First-principles data

[r2SCAN meta-GGA] DyPtSb (100) (#216), outermost layer a half-occupied layer of Pt, subsurface DySb: work function = 3.75 eV
[r2SCAN meta-GGA] Mo2Ir3B5 (031) (#44), outermost layer B, subsurface Mo: work function = 4.42 eV
[r2SCAN meta-GGA] Mn3Sn2Ge (P6/mmm), (10-11) surface, ending in half a plane of Mn over Sn: work function = 4.22 eV
[r2SCAN meta-GGA] LaPt3Al2 (11-21) (#191), outermost layer LaPt2Al2, subsurface Pt: work function = 3.84 eV
[r2SCAN meta-GGA] YRh2Ge2 (001) (#139), outermost layer a half-occupied layer of Y, subsurface Ge: work function = 2.86 eV
[r2SCAN meta-GGA] Ba4SrGa5Sn (0001) (#187), outermost layer a half-occupied layer of Ba, subsurface BaGa: work function = 2.30 eV
[r2SCAN meta-GGA] thiospinel CuIr2S4 (100), outermost layer Cu, subsurface 2 S: work function = 4.76 eV
[r2SCAN meta-GGA] double perovskite SFRO (001) (#87), outermost layer a half-occupied layer of Sr2O2, subsurface FeReO4: work function = 2.21 eV
[r2SCAN meta-GGA] FeIr3 (111) (#221), outermost layer FeIr3, subsurface FeIr3: work function = 5.22 eV
[r2SCAN meta-GGA] Ni2Fe3Sn(PO4)6 (10-14) (#146), outermost layer 2 O, subsurface Fe2O2: work function = 7.33 eV
[r2SCAN meta-GGA] Mo5Al22 (100) (#43), outermost layer Al, subsurface MoAl: work function = 4.10 eV
[r2SCAN meta-GGA] V2C (P-3m1), (10-10) surface, ending in V over C: work function = 3.24 eV
[r2SCAN meta-GGA] LaZnIn5 (112) (#123), outermost layer 2 In, subsurface LaZnIn: work function = 3.83 eV
[r2SCAN meta-GGA] Y3Ag2Al7 (R-3m), (01-12) surface, ending in AgAl2 over Y: work function = 3.82 eV
[r2SCAN meta-GGA] LaMo6Se4S4 (001) (#1), outermost layer a half-occupied layer of La, subsurface Se and MoS: work function = 4.50 eV
[r2SCAN meta-GGA] Ba3ZnAl4 (Pmmn), (010) surface, ending in Ba over Al: work function = 1.63 eV
[r2SCAN meta-GGA] EuRu2Si2 (I4/mmm), (001) surface, ending in Si over 2 Ru: work function = 4.86 eV
[r2SCAN meta-GGA] Eu5Pb3 (110) (#140), outermost layer a half-occupied layer of Eu2Pb2, subsurface 2 Eu: work function = 3.51 eV
[r2SCAN meta-GGA] Cu2MnTi3S8 (01-12) (#166), outermost layer MnTiS4, subsurface Cu: work function = 5.46 eV
[r2SCAN meta-GGA] orthorhombic copper germanium selenide (101), outermost layer 2 Cu, subsurface Ge: work function = 4.68 eV
[r2SCAN meta-GGA] Fe5B3 (001) (#140), outermost layer 2 Fe, subsurface FeB2: work function = 4.31 eV
[r2SCAN meta-GGA] Zr6FeGa2 (11-20) (#189), outermost layer 2 Zr, subsurface FeGa2: work function = 3.40 eV
[r2SCAN meta-GGA] Mn2Co4GaSi (R-3m), (10-11) surface, ending in half a plane of Ga over Co: work function = 4.37 eV
[r2SCAN meta-GGA] SmAuGe (P63mc), (10-12) surface, ending in Ge over Au and 2 Sm: work function = 3.94 eV